Simulation summary

crystal	symmetry	case	method	D(E) averaged from about 0.2 eV below to about 0.2 eV above EF [states/eV per atom]
Sc2GeTe	P63/mmc, #194	under uniaxial strain of +2.4% in the [11-20] direction	DFT-LDA	0.218
ordered Zr0.5Ti0.5NiCuIn	P-4m2, #115	with the lattice vectors of ZrTiPd2Cu2In2	r2SCAN meta-GGA	0.512